Crystal; Case; Theory; Remark; NQCC C_Q for Ga-71 [MHz]; Asymmetry ηQ of the quadrupole coupling tensor
InGaZnO4 (amorphous); "Ga atom (bonded to 4 O; 2.39 Å from the defect) at interstitial H (charge -1; as a hydroxyl; nearest metals Ga at 2.3 Å, Ga at 2.4 Å, Ga at 2.7 Å, Zn at 2.7 Å and Zn at 2.7 Å)"; r²SCAN; "such values missed their lab check; a learned potential made the glass; the structure isn't a minimum in HSE06; it may ionize in a larger cell; metals trap two of the electrons, and in HSE06 such forms are almost never as stable as charge +1; includes a lasting rearrangement of the glass"; -14.5; 0.56